DFT results

With r2SCAN+rVV10//rev-vdW-DF2, we obtain for the surface reaction RuO(OH)(ads) + H(ads) → RuO(ads) + H$_2$O(ads) on Ru(10$\bar{1}$1) (remark: this method puts whole depositions too far uphill) a reaction energy for separately adsorbed reactants and products of 1.04 eV.

With RPBE//rev-vdW-DF2, we obtain for SiHF$_2$* → SiF$_2$* + H* on Mo(321) (remark: not checked against measurements) a reaction energy for separately adsorbed reactants and products of -0.30 eV.